Compound; Space group; Case; experiment; Method; Remark; Result
Pd8Au2Te; C2/m; (100) facet, 6.9 Å film; -; r2SCAN; -; vacuum work function 4.99 eV
BaPt2Cu2Au; Cccm; -; -; PET-OMAD-S (machine-learned potential); -; "shear modulus (VRH average) 42.12 GPa; E_VRH 112.5 GPa; maximum zone-centre vibrational frequency of the computational cell 218.6 cm^-1; excess enthalpy over a mechanical mixture of P6/mmm BaPt2Au3 and P6/mmm BaPt2Cu3 -8.597 meV/atom; Voigt-Reuss-Hill Poisson ratio ν_VRH 0.336; polycrystalline longitudinal sound velocity 3.645 km/s"
La2Zn3GaGe4; C222; -; -; PBEsol; -; "a-axis length 6.387 Å; lattice constant b 6.445 Å; lattice parameter c 9.571 Å"
ordered Ga0.4Al0.6P; Cm; -; -; WC; -; optical transition energy (median) 4.511 eV
Y5Bi4S; I4/m; (001) facet, 9.2 Å film; -; HSE06; -; theoretical band-gap energy 0.00 eV
Ca4AuSnN2; Amm2; (110) surface, 7.1 Å film; -; HSE06; doubtful: it includes the strain energy of another functional's geometry; surface energy σ 0.99 J/m2
beta-Mg2Si; -; -; band gap = 0.77 eV (cubic); optB88-vdW; -; "theoretical maximum gap around the Fermi energy 0.386 eV; theoretical highest occupied to lowest unoccupied eigenvalue gap 0.386 eV"
CaFeC; P4/nmm; (101) facet, 12.6 Å film; -; HSE06; doubtful: it includes the strain energy of another functional's geometry; surface energy σ 1.33 J/m2
VAl4O7; Cmcm; -; -; r2SCAN+D3(BJ); -; largest on-site spin moment 2.393 μB
ZnAl4As4Se; R3m; (11-20) facet, 4.0 Å film; -; sX-LDA; -; ionization potential (IP) 6.13 eV
BaLaNO; Pmc2_1; neutral native N interstitial (N_i), 32-atom cell, from the pure elements; -; MS0; doubtful: it includes the strain energy of another functional's geometry; ΔE_f 0.37 eV
BaSr2Sc2O6; I4/mmm; (101) facet, 12.0 Å film; -; r2SCAN+D3(BJ)-ATM; -; ionization potential (IP) 4.56 eV